## TaMo<sub>4</sub>CN<sub>4</sub> [P-6m2], lattice fixed to that of TaNb<sub>4</sub>CN<sub>4</sub>
DFT-PBE results
mean nearest-neighbor separation: 2.228 angstrom
⟨d⟩ from the Mo site to its 6 NNs: 2.238 angstrom